Compound, Space group, System, Method, Remark, Result, experiment
Pd8Se7S, "P1, no. 1", under 1.5 GPa pressure, PBEsol, -, mean atomic volume 18.9 Å^3/atom, -
Sc4SnSe3, "Cmmm, no. 65", -, MVS, -, mean density of states in a window of roughly ±0.2 eV centred on E_F 0.438 states/eV per atom, -
Co3Pd4Ni, "Pmm2, no. 25", -1% uniaxial deformation along [010], HSE06, -, total magnetic moment per atom 1.08 μ_B/atom, -
FeGa, "Pm-3m, no. 221", -, rev-vdW-DF2, -, total magnetic moment per atom 0.32 μ_B/atom, -
Li2CaPbCl6, "R3, no. 146", -, WC, doubtful, hole effective mass (harmonic mean over directions) 2.548 m₀, -
Zn4Cd6SeSTe8, "P1, no. 1", -, mBJ, -, theoretical VBM–CBM gap 1.86 eV, -
α-boron, "R-3m, no. 166", +1.6% uniaxial deformation along [11-20], PBEsol, doubtful, average electron effective mass 0.69 m₀, "unstrained B (β-rhombohedral, R-3m): electron mass 4.5 m_e"
Na2LaYSe4, "P2/m, no. 10", -, r2SCAN, -, mean atomic volume 27.0 Å^3/atom, -
Sc2Al3SiGe, "P-1, no. 2", "(001) biaxial strain, ε = +3%", HSE06, -, mean density of states in a window of roughly ±0.4 eV centred on E_F 0.260 states/eV per atom, -
zinc diiodide, -, two-dimensional structure, LDA, -, IP 6.10 eV, -
potassium hexafluoroaluminate, "R-3, no. 148", -, G0W0+BSE, -, lowest direct exciton binding energy 1.800 eV; spectral position of the lowest-energy bright exciton 9.049 eV; index of refraction n at a wavelength of 589 nm accounting for electron-hole attraction 1.395, K3AlF6 (I41/a): refractive index 1.377 (at 589 nm)
Sn5S2Se8, "C2/m, no. 12", -, rev-vdW-DF2, -, ΔE_f -0.37 eV atom⁻¹, -
TaRuCoAl, "Pmmm, no. 47", -, PBEsol, -, B_0 229 GPa, -
TaCoIr, P63/mmc, -, MACE-MPA-0 (machine-learned potential), -, lowest zone-centre optic mode frequency (negative when imaginary) 100.3 cm-1, -
TiAu3, "Pmmn, no. 59", -, r2SCAN, -, optical reflectance for 589 nm light 46.06 %, -
W4Ni, "I4/m, no. 87", -, SevenNet-l3i5 (machine-learned potential), -, lowest zone-centre optic mode frequency (negative when imaginary) 105.5 cm-1, -
HfMo2Si3C6, "P3m1, no. 156", -, PBEsol, -, mean atomic volume 11.9 Å^3/atom, -
C4Br2F6Te, "C2/c, no. 15", using the C4Cl2F6Te cell parameters, r2SCAN+D3(BJ), -, mean nearest-neighbour distance 1.586 angstrom; average first-shell bond length around the Br site 2.671 angstrom, -
HgAsSb, "P3m1, no. 156", -, r2SCAN, doubtful: it relaxed to a cell whose proportions differ from the given one's by over 8%, B_0 21 GPa, -
Sc3TaCo4, "P4/mmm, no. 123", -, MACE-MPA-0 (machine-learned potential), -, C44 52.61 GPa; Poisson's ratio (Hill) 0.302; longitudinal acoustic velocity (polycrystalline average) 5.285 km/s; v_t (polycrystal) 2.814 km/s; elastic-constant Debye temperature T_D 379.3 K, -
Sc2TeS, "R-3m, no. 166", -, PBEsol, -, calculated density 5.063 g/cc; mean nearest-neighbour distance 2.650 angstrom; a-axis length 3.820 angstrom; c-axis lattice parameter 19.43 angstrom; ⟨d⟩ from the Sc site to its 3 NNs 2.549 angstrom, -
Nb3TiSi2Sn2, P3m1, -, HSE06, -, mean density of states in a window of roughly ±0.4 eV centred on E_F 0.406 states/eV per atom, -
BaSrCo4P8, "P4/mmm, no. 123", under 6 GPa pressure, SOGGA, -, mean atomic volume 15.6 Å^3/atom, -
RbClF, "I4/mmm, no. 139", -, SevenNet-l3i5 (machine-learned potential), -, mean atomic volume 26.2 Å^3/atom, -